Calculated properties

Within DFT-PBEsol, VCsOBr3Cl in P1 (remark: doubtful) is found to have a mean electron mass of 2.83 m_e.
Within WC, RhBa4AsBrCl in P2/m is found to have a mean electron mass of 0.37 m_e.